ordered Hf0.5Zr0.5O2 (Pc), antimony-on-hafnium substitution (Sb_Hf), polar orthorhombic phase, Hf and Zr in alternate (001) planes, charge 0, spin 1/2, about C1 symmetry / PBEsol on HSE06 geometries (remark: this charge is never the stable one) / net spin on all the Hf atoms: 0.02 electrons / net spin on all the O atoms: 0.63 electrons / net spin on all the Sb atoms: 0.30 electrons / net spin on all the Zr atoms: 0.05 electrons